{"compound": "Si: silicon with 2 Si added, in charge state +2, structure e219ac", "method": "PBEsol", "ΔE vs. initial structure [eV]": -0.66}